DFT results

gallium nitride, cobalt substitutional on gallium (Co<sub>Ga</sub>), charge 0, spin 2, about Cs symmetry, nucleus: Ga with 4 N at 1.94 to 1.95 Å, 3.18 Å from the atom with the most spin, mean of 2 alike, the higher in isotropic coupling's size of 2 such / r²SCAN on HSE06 geometries / ⁶⁹Ga quadrupolar coupling constant C<sub>Q</sub>: -2.53 MHz / Voronoi atomic spin population ρ: 0.011 electrons